{"formula": "InSc2N", "sg": "C2/m, monoclinic", "xc": "HSE06", "DOS within ~0.4 eV of E_F [states/eV per atom]": 0.394}